- ScZrSn in P63/mmc: r²SCAN cell volume per atom 22 Å³ per atom
- Co3Al2B2 in P2/m: r²SCAN cell volume per atom 10 Å³ per atom